* 2H-MoS2: rev-vdW-DF2 density 4.95 g/cm3; vs expt.: density = 5.06 g/cm³ (molybdenite)
* cesium gold iodide (Cs3AuI2) (P4/mmm): r2SCAN+rVV10 density 5.38 g/cm3, signed distance to the hull of all other phases (positive above) 14 meV atom⁻¹, E_coh per atom 2.79 eV atom⁻¹
* LiCuSiS3 (P4_2/mnm): r2SCAN+rVV10 density 2.68 g/cm3, signed distance to the hull of all other phases (positive above) 160 meV atom⁻¹, E_coh per atom 4.02 eV atom⁻¹
* MgAg6Al2 intermetallic (Immm): DFT (r2SCAN) density 8.00 g/cm3, signed distance to the hull of all other phases (positive above) 21 meV atom⁻¹, E_coh per atom 2.99 eV atom⁻¹, DOS(EF) 0.23 per eV per atom
* Ba10La2Cu3O6N6 (C2/m): DFT (r2SCAN) density 6.03 g/cm3, signed distance to the hull of all other phases (positive above) 35 meV atom⁻¹, E_coh per atom 4.80 eV atom⁻¹, DOS(EF) 0.25 per eV per atom
* Ba5Bi2O9Cl2 (P6_3/mmc): DFT (r2SCAN) density 5.41 g/cm3, signed distance to the hull of all other phases (positive above) 10 meV atom⁻¹, E_coh per atom 4.66 eV atom⁻¹
* strontium zirconium antimonide (SrZrSb) (P4/nmm): DFT (r2SCAN) density 5.64 g/cm3, signed distance to the hull of all other phases (positive above) 89 meV atom⁻¹, E_coh per atom 4.21 eV atom⁻¹, DOS(EF) 0.33 per eV per atom
* sodium dysprosium telluride (NaDyTe2) (R-3m): r2SCAN+rVV10 density 5.92 g/cm3, signed distance to the hull of all other phases (positive above) -108 meV atom⁻¹